First-principles data

CSiTi₂ (Pmn2₁, no. 31); PET-OMat-S (machine-learned potential); bulk modulus 159 GPa